DFT results

Compound	Space group	Case	Functional	Result
AlZr3C2 MAX phase	#194	carbon-site sulfur (S_C), 1 in 12	r2SCAN	DOS within ~0.4 eV of E_F 0.286 states/eV per atom
Pd-Au-Zn compound Pd2AuZn	#123	neutral palladium-on-zinc antisite (Pd_Zn), 32-atom cell, from the pure elements	PET-MAD-S 1.6 (machine-learned potential)	formation energy E_f 1.2 eV